Calculated properties

We ran TM on Ag1 Cu1 Hg1 S4 Si1 (I-4) and found that its volume is 20.4 Å³/atom.
When Al1 N3 Y2 (Immm) (+1.6% biaxial strain in the (010) plane) is calculated with r2SCAN+D3(BJ)-ATM, the volume is 12.9 Å³/atom.
When CdZn2Te3 (Cc) (+1.5% biaxial strain in the (001) plane) is calculated with DFT (PBEsol), the lowest optical phonon at the zone centre (negative if imaginary) is 35.61 cm⁻¹.
We ran r2SCAN meta-GGA on Re1 Sb4 V1 (Cm) and found that its mean distance from the Re site to its 9 nearest neighbours is 2.861 Å.
We ran DFT (PBEsol) on Ir3 Pd1 Y4 (P4/mmm) (remark: without LO-TO splitting) and found that its top optical phonon is 210 cm-1.
We ran HSE06 hybrid DFT on Ni1 O6 Se1 Sr1 (P312) and found that its theoretical smallest direct gap is 3.254 eV, its shear modulus (Hill average) is 63.62 GPa, its Young's modulus (Hill average) is 162.9 GPa, its elastic constant C11 is 275.3 GPa, its elastic constant C12 is 101.1 GPa and its elastic constant C13 is 62.12 GPa.
When Cu2 Fe1 Ni1 (P4mm) is calculated with DFT-LDA (remark: doubtful: it includes the strain energy of another functional's geometry), the energy of formation is 0.07 eV/atom.
We ran DFT (PBEsol) on La2TiInO6 (R-3) and found that its lowest optical phonon at the zone centre (negative if imaginary) is 55.41 cm⁻¹.
When Pb4 Se5 Sn1 (R-3m) is calculated with r2SCAN meta-GGA, the volume is 29.0 Å³/atom.
When Ca1 Cd2 Rb2 Te4 (C2/m) is calculated with DFT (PBEsol), the energy of formation is -0.93 eV/atom.
We ran r2SCAN meta-GGA on Al5 As1 N2 P2 (R3m) (-3% uniaxial strain along [1-100]) and found that its volume is 16.3 Å³/atom.
When ordered Mg0.25Cd0.25Hg0.5Se (I-42m) (+0.8% uniaxial strain along [100]) is calculated with evGW0@r2SCAN, the theoretical smallest direct gap is 0.977 eV.
We ran r2SCAN meta-GGA on Co1 Hf1 Zn1 (Cmcm) (-0.75% uniaxial strain along [100]) and found that its density of states within about 0.2 eV of the Fermi level is 0.486 states/eV per atom, its energy relative to the unstrained cell is 0.393 meV/atom and its uniaxial stress, positive in tension is -1.145 GPa.
We ran r2SCAN meta-GGA on Ca3 La2 (R-3m) (at 8 GPa) and found that its theoretical band gap is 0.00 eV.
When Cs1 Na2 Nb1 O4 (I-42m) (-3% biaxial strain in the (001) plane) is calculated with BLYP+D3(BJ), the energy relative to the unstrained cell is 10.15 meV/atom and the mean in-plane stress, positive in tension is -3.088 GPa.
When Co2 Cu1 Ta2 V1 (C2/m) is calculated with HSE06 hybrid DFT, the lowest optical phonon at the zone centre (negative if imaginary) is 71.00 cm⁻¹.